According to DFT (r2SCAN), Br1 S6 Sc6 Te5 in Imm2 (middle pair) has a density of states within about 0.4 eV of the Fermi level of 0.321 states/eV per atom.
According to hybrid DFT (HSE06), the neutral tin vacancy (V_Sn) (4-fold site) in Sn2 Ti1 in Fddd (36-atom cell) has a density of states within about 0.4 eV of the Fermi level of 0.479 states/eV per atom.
According to DFT (PBEsol), Hf substituting for Ti (next to 7 Al and 7 Ti) in Ti3Al2 in R-3m (1 in 21) has a substitution energy of 0.19 eV.
At the DFT (PBEsol) level, the neutral lanthanum vacancy (V_La) (next to 4 Pd and 8 Si) in La2 Pd1 Si3 in Fmmm (24-atom cell) shows a density of states within about 0.4 eV of the Fermi level of 0.396 states/eV per atom.
At the DFT (r2SCAN) level, a substitutional tin impurity at the arsenic site (Sn_As) (site 2 of 2) in ordered GaAs0.5Sb0.5 in P1 (1 in 8) shows a lattice constant a of 4.197 Å, a lattice constant b of 7.256 Å, a lattice constant c of 7.252 Å, a mean distance from the doped site to its 4 nearest neighbours of 2.597 Å and a change in volume per atom of 1.485 %.
According to DFT (r2SCAN), an In4 Ir1 La1(001) slab in Pmma (14.9 Å film) has a density of states within about 0.2 eV of the Fermi level of 0.399 states/eV per atom.
According to HSE03, the (001) surface of CaBi2O4 in C2/m (12.2 Å film) (remark: doubtful: it includes the strain energy of another functional's geometry) has a surface energy of 0.19 J/m².
According to DFT (PBEsol), a neutral Ru vacancy (site 2 of 3) in Sc4Ru3Pd in P4/mmm (32-atom cell, from the pure elements) has a formation energy of 0.97 eV.